DFT results

r2SCAN+rVV10 predicts that an adsorbed W cluster of 2 atoms on alpha-cristobalite SiO2 (101) having 4.9 Si-H sites per nm² (most stable 3D or vertical isomer) has a smallest W-W separation within the cluster of 2.11 Å, a closest contact with a surface H atom of 2.01 Å, a cluster charge by Bader (QTAIM) partitioning of 0.16 e, a Hirshfeld net spin population N↑ − N↓ of the cluster of 0.5 μB and a binding energy of the cluster to the surface, relative to the free cluster in the same frozen geometry (positive if bound) of 0.79 eV.